We ran r2SCAN+U on Mn2Si(P2O7)2 (C2/c) (at 300 K) and found that its third- to second-order force ratio F3/F2 in percent at classical thermal displacements is 13, its four-phonon share of heat-carrying phonon scattering in per cent is 22 and its wave-like tunneling share of κL in percent is 30. When potassium fluoroberyllate (Pnma) is calculated with r2SCAN meta-GGA, the high-frequency dielectric constant ε∞ is 1.93, the ε0 − ε∞ is 4.75, the refractive index is 1.39, the birefringence magnitude is 0.007, the normal-incidence reflectance below the band gap is 0.026 and the electronic polarizability is 5.64 Å³ per formula unit. When strontium magnesium pyrophosphate (P21/c) (at a temperature of 300 K) is calculated with r2SCAN meta-GGA, the phononic part of the thermal conductivity for heat flow along the crystallographic a axis is 2.5 W/m·K, the κ_lat (b axis) is 2.4 W/m·K and the c-axis phonon thermal conductivity kph is 2.1 W/m·K. When holes in HfSnO4 (I41md) is calculated with HSE06 with spin–orbit coupling, the S (300 K, doping 1e+18 cm⁻³) is 564 uV/K, the S (300 K, doping 1e+19 cm⁻³) is 367 uV/K, the S (300 K, doping 1e+20 cm⁻³) is 180 uV/K and the S (300 K, doping 1e+21 cm⁻³) is 52 uV/K. When CB electrons in iridium diphosphide (P21/c) is calculated with HSE06 with spin–orbit coupling, the largest ratio of power factor to scattering time at 300 K is 4.1 ×10¹⁰ W/(m K² s), the largest ratio of power factor to scattering time at 600 K is 11 ×10¹⁰ W/(m K² s) and the largest ratio of power factor to scattering time at 900 K is 22 ×10¹⁰ W/(m K² s). We ran r2SCAN with spin–orbit coupling on CB electrons in TiKPSe5 (C2/m) (remark: The undoped crystal's own electrons and holes change the coefficient by 10 μV/K or more up to 10¹⁹ per cm³ at 900 K, and the second set's often at heavier doping and lower temperature too. Those values hang on the gap, and on giving electrons and holes the same relaxation time. r2SCAN usually makes a gap too narrow. HSE06 gives these bands a gap of 1.63 eV) and found that its S (300 K, doping 1e+18 cm⁻³) is -627 uV/K, its S (300 K, doping 1e+19 cm⁻³) is -429 uV/K, its S (300 K, doping 1e+20 cm⁻³) is -232 uV/K and its S (300 K, doping 1e+21 cm⁻³) is -46 uV/K. When Zn3Ho (Pnma) is calculated with r2SCAN meta-GGA, the electron–phonon mass-enhancement parameter λ is 0.42, the share of the total EPC constant due to the three lowest-frequency phonon branches is 16 %, the SC transition temperature with 4f magnetism ignored is 0.29 K, the superconducting transition temperature from an anisotropic calculation without 4f moments is 0.30 K, the critical temperature Tc from McMillan's formula with 4f magnetism ignored is 0.33 K and the superconducting Tc^AD with 4f magnetism ignored is 0.34 K. We ran r2SCAN meta-GGA on molybdenum(VI) oxide (R3c) and found that its max. polar LO freq. is 966 cm-1.